According to PBEsol, Lu3AlO (space group Pm-3m) has a N(E) within ~0.4 eV of EF of 0.597 states/eV per atom and a Γ-point frequency of the computational cell's topmost phonon branch of 440.9 cm-1.
At the MACE-MPA-0 (machine-learned potential) level, Ba2SrRuSe6 (space group R-3, rhombohedral) (remark: without LO-TO splitting) shows a highest-frequency Γ mode without LO–TO splitting of 208 cm-1.
At the PBEsol level, Y2Ag3Pt3P2 (space group Fmm2, orthorhombic) shows a V/N of 17.9 Å3/atom.
At the PBEsol+D3(BJ) level, ZnCP2 (space group R-3m, rhombohedral) shows a N(E) within ~0.2 eV of EF of 0.395 states/eV per atom and a ⟨vF⟩ of 7.284 10⁵ m/s.
At the MS-PBEl level, IrPt4 (space group I4/m, tetragonal) shows a N(E) within ~0.2 eV of EF of 1.452 states/eV per atom.
According to SCAN, Cu2Ga2Se3Te (space group C2, monoclinic) (+1.2% shear strain between [100] and [010]) has a computed lowest direct band-gap energy E_dir of 0.416 eV.
At the HSE06 level, PdAg3 (space group I4/mmm, tetragonal) (remark: doubtful) shows a ⟨vF⟩ of 12.78 10⁵ m/s.
According to SevenNet-0 (machine-learned potential), AlNbO4 (aluminum orthoniobate) (space group Pnc2, orthorhombic) (+2.4% uniaxial strain along [100]) has a lowest q = 0 optical phonon frequency ν_opt (minus sign if imaginary) of 116.9 cm-1.
According to PET-OMat-S (machine-learned potential), Rb2PdCd2Cl8 (space group C2/m, monoclinic) has a V/N of 29.2 Å3/atom.
According to PET-MAD-S 1.6+D3(BJ) (machine-learned potential), HgZn2SeTe2 (space group Imm2, orthorhombic) (+1% uniaxial strain along [010], other dimensions held) has a lowest q = 0 optical phonon frequency ν_opt (minus sign if imaginary) of 26.34 cm-1.
At the PBEsol level, MgCdZn2Se4 (space group Pmm2, orthorhombic) shows a computed lowest direct band-gap energy E_dir of 1.201 eV.
At the r2SCAN level, AgHgPSe4 (space group Pc, monoclinic) shows a theoretical density of 6.102 g/cc, an average nearest-neighbor distance ⟨dNN⟩ of 2.351 Å, a unit cell dimension a of 6.578 Å, a unit cell dimension b of 6.748 Å, a lattice parameter c of 10.28 Å and a β (conventional cell) of 128.6 degrees.
At the PBEsol level, Mg4IrCuIn2 (space group P-6m2, hexagonal) shows a formation enthalpy of -0.20 eV/atom.
According to HSE06, Ba2HfS2Se2 (space group I4/mmm) (+1.2% biaxial strain in the (001) plane) has a computed electronic band gap of 1.43 eV.
At the HSE06 level, InGaAlAs3 (space group P3m1, trigonal) (+3% uniaxial strain along [0001], other dimensions held) shows a computed electronic band gap of 0.78 eV.
According to PBEsol, Sr3Ti2ZrO9 (space group P-3m1) has a stiffness matrix element C13 of 113.2 GPa, a stiffness matrix element C33 of 291.2 GPa, a stiffness matrix element C44 of 115.6 GPa, an isotropic Poisson ratio (VRH) of 0.252, a vL (polycrystal) of 7.747 km/s and a vt (polycrystal) of 4.463 km/s.